Compound & System & Theory & Remark & Result \\
\hline
amorphous oxide with a metal composition of In:Ga:Zn = 1:3:6 & O atom (neighbours Ga at 1.84 Å (which has 4 O), Zn at 1.96 Å (3 O), Zn at 2.09 Å (5 O), Zn at 2.23 Å (4 O); 2.83 Å from the defect) at an O vacancy holding one H (charge +1; as H on metal; the missing O was bonded to 1 Ga and 3 Zn; nearest metals Ga at 1.8 Å, Zn at 2.0 Å, Zn at 2.3 Å, Zn at 2.8 Å and Ga at 3.4 Å) & HSE06 on r2SCAN geometries & such values missed their lab check; a learned potential made the glass & quadrupole coupling C_Q of ¹⁷O -3.82 MHz; field-gradient asymmetry η 0.56 \\
a-GaZnO (Ga:Zn = 5:1) & O atom (bonded to 3 Ga; 3.62 Å from the defect) at interstitial H (charge +1; as a hydroxyl; nearest metals Ga at 2.3 Å, Zn at 2.4 Å, Zn at 2.8 Å, Ga at 3.0 Å and Ga at 3.3 Å) & HSE06 on r2SCAN geometries & such values missed their lab check; a learned potential made the glass & quadrupole coupling C_Q of ¹⁷O 6.78 MHz \\
amorphous oxide with a metal composition of In:Ga:Zn = 1:4:1 & O atom (bonded to 1 In, 1 Ga and 2 Zn at 1.92 to 2.22 Å), defect-free, melt-quenched sample 3 & HSE06 on r2SCAN geometries & such values missed their lab check; a learned potential made the glass; the sign means little, as η is near 1 & quadrupole coupling C_Q of ¹⁷O 2.09 MHz \\
amorphous In-Ga-Zn oxide (In:Ga:Zn = 5:1:3) & O atom (bonded to 2 In and 2 Zn; 3.72 Å from the defect) at an O vacancy (charge +2; the missing O was bonded to 2 In and 2 Zn; nearest metals Zn at 1.8 Å, Zn at 2.0 Å, In at 2.4 Å, In at 2.4 Å and Ga at 3.1 Å) & DFT (r2SCAN) & such values missed their lab check; a learned potential made the glass; includes a lasting rearrangement of the glass & quadrupole coupling C_Q of ¹⁷O -2.02 MHz; field-gradient asymmetry η 0.49 \\
a-InZnO (In:Zn = 2:1) & O atom (neighbours Zn at 2.04 Å (which has 4 O), In at 2.15 Å (6 O), In at 2.17 Å (5 O), In at 2.42 Å (6 O); 3.99 Å from the defect) at an O vacancy holding one H (charge +1; as H on metal; the missing O was bonded to 3 In; nearest metals In at 2.1 Å, In at 2.2 Å, In at 2.5 Å, Zn at 3.1 Å and Zn at 3.1 Å) & HSE06 on r2SCAN geometries & such values missed their lab check; a learned potential made the glass & quadrupole coupling C_Q of ¹⁷O 1.63 MHz; field-gradient asymmetry η 0.89 \\
a-InZnO (In:Zn = 1:1) & O atom (bonded to 3 In; to 3 In and 1 Zn without the defect; 2.84 Å from the defect) at an O vacancy (charge +2; the missing O was bonded to 2 In and 2 Zn; nearest metals In at 2.1 Å, In at 2.2 Å, Zn at 2.4 Å, Zn at 2.7 Å and Zn at 3.3 Å) & DFT (r2SCAN) & such values missed their lab check; a learned potential made the glass; the sign means little, as η is near 1 & quadrupole coupling C_Q of ¹⁷O 2.38 MHz; field-gradient asymmetry η 0.93 \\
a-InGaO (In:Ga = 2:1) & O atom (bonded to 2 In and 2 Ga; 3.38 Å from the defect) at an O vacancy holding one H (charge -1; as H on metal; the missing O was bonded to 4 In; nearest metals In at 2.0 Å, In at 2.2 Å, In at 2.4 Å, In at 2.6 Å and Ga at 3.4 Å) & LAK on r2SCAN geometries & such values missed their lab check; a learned potential made the glass; it may ionize in a larger cell; metals trap two of the electrons, and in HSE06 such forms are almost never as stable as charge +1; includes a lasting rearrangement of the glass; the sign means little, as η is near 1 & quadrupole coupling C_Q of ¹⁷O -2.82 MHz \\
a-InGaZnO$_{4}$ (cooling rate 3 K/ps) & O atom (bonded to 2 In and 2 Ga; to 2 In and 1 Ga without the defect; 3.41 Å from the defect) at an O vacancy with one H 4.4 Å away (charge +1; as H on metal; the missing O was bonded to 2 Ga and 1 Zn; the metals nearest to the vacant site are Ga at 1.8 Å, Ga at 2.0 Å, Zn at 2.7 Å, Zn at 2.9 Å and Zn at 3.2 Å) & DFT (r2SCAN) & such values missed their lab check; a learned potential made the glass & quadrupole coupling C_Q of ¹⁷O -2.32 MHz; field-gradient asymmetry η 0.79 \\
amorphous oxide with a metal composition of In:Ga:Zn = 2:3:1 & O atom (neighbours Ga at 1.82 Å (which has 4 O), Ga at 1.86 Å (4 O), Ga at 2.03 Å (4 O); 2.49 Å from the defect) at an O vacancy holding two H (charge 0; as two H on metals; the missing O was bonded to 1 In, 2 Ga and 1 Zn; nearest metals Ga at 2.0 Å, Ga at 2.2 Å, In at 2.3 Å, Zn at 2.8 Å and Ga at 3.4 Å) & DFT (r2SCAN) & such values missed their lab check; a learned potential made the glass; the sign means little, as η is near 1 & quadrupole coupling C_Q of ¹⁷O 5.72 MHz; field-gradient asymmetry η 0.90 \\
amorphous oxide with a metal composition of In:Ga:Zn = 1:2:1 & O atom (bonded to 2 In and 1 Ga; to 1 In, 1 Ga and 1 Zn without the defect; 2.75 Å from the defect) at an O vacancy (charge +2; the missing O was bonded to 1 In and 2 Zn; nearest metals Zn at 2.0 Å, In at 2.0 Å, Zn at 2.1 Å, Ga at 3.5 Å and In at 3.7 Å) & HSE06 on r2SCAN geometries & such values missed their lab check; a learned potential made the glass; includes a lasting rearrangement of the glass & quadrupole coupling C_Q of ¹⁷O 4.73 MHz \\
amorphous oxide with a metal composition of In:Ga:Zn = 2:1:2 & O atom (bonded to 2 In and 2 Zn; 2.81 Å from the defect) at interstitial H (charge +1; as a hydroxyl; nearest metals Zn at 2.4 Å, Zn at 2.5 Å, Zn at 2.5 Å, In at 2.6 Å and In at 3.0 Å) & DFT (r2SCAN) & such values missed their lab check; a learned potential made the glass; includes a lasting rearrangement of the glass & quadrupole coupling C_Q of ¹⁷O 2.86 MHz; field-gradient asymmetry η 0.69 \\
amorphous In-Ga-Zn oxide (In:Ga:Zn = 4:1:1) & O atom (bonded to 3 In and 1 Zn; 2.71 Å from the defect) at an O vacancy (charge 0; the missing O was bonded to 3 In and 2 Zn; nearest metals In at 1.5 Å, In at 2.3 Å, In at 2.4 Å, Zn at 2.4 Å and Zn at 2.5 Å) & HSE06 on r2SCAN geometries & such values missed their lab check; a learned potential made the glass & quadrupole coupling C_Q of ¹⁷O -1.96 MHz \\
a-InZnO (In:Zn = 1:3) & O atom (neighbours Zn at 1.99 Å (which has 4 O), Zn at 2.00 Å (4 O), Zn at 2.06 Å (4 O), In at 2.20 Å (4 O); 2.74 Å from the defect) at an O vacancy (charge +2; the missing O was bonded to 1 In and 3 Zn; nearest metals Zn at 2.3 Å, Zn at 2.3 Å, Zn at 2.5 Å, In at 2.5 Å and Zn at 3.1 Å) & LAK on r2SCAN geometries & such values missed their lab check; a learned potential made the glass; includes a lasting rearrangement of the glass & quadrupole coupling C_Q of ¹⁷O 3.86 MHz; field-gradient asymmetry η 0.47 \\
amorphous In-Ga-Zn oxide (In:Ga:Zn = 3:1:1) & O atom (neighbours Ga at 1.87 Å (which has 5 O), Zn at 1.91 Å (4 O), In at 2.07 Å (6 O); 2.4 Å from the defect) at an O vacancy holding one H (charge +1; as H on metal; the missing O was bonded to 1 In and 2 Ga; nearest metals Ga at 1.9 Å, Ga at 2.2 Å, In at 2.8 Å, In at 3.4 Å and In at 3.5 Å) & HSE06 on r2SCAN geometries & such values missed their lab check; a learned potential made the glass; the sign means little, as η is near 1 & quadrupole coupling C_Q of ¹⁷O 3.97 MHz; field-gradient asymmetry η 0.78 \\
amorphous oxide with a metal composition of In:Ga:Zn = 10:1:1 & O atom (bonded to 4 In; 3.79 Å from the defect) at interstitial H (charge -1; as a hydroxyl; nearest metals Ga at 2.4 Å, In at 2.6 Å, In at 2.7 Å, In at 2.7 Å and In at 3.2 Å) & HSE06 on r2SCAN geometries & such values missed their lab check; a learned potential made the glass; metals trap two of the electrons, and in HSE06 such forms are almost never as stable as charge +1; includes a lasting rearrangement of the glass & quadrupole coupling C_Q of ¹⁷O 1.42 MHz \\
a-GaZnO (Ga:Zn = 1:5) & O atom (bonded to 1 Ga and 3 Zn; 2.71 Å from the defect) at interstitial H (charge -1; as H on metal; nearest metals Zn at 1.7 Å, Zn at 1.8 Å, Zn at 2.9 Å, Zn at 3.0 Å and Ga at 3.1 Å) & HSE06 on r2SCAN geometries & such values missed their lab check; a learned potential made the glass; usually not the lowest form at this charge & quadrupole coupling C_Q of ¹⁷O 3.43 MHz \\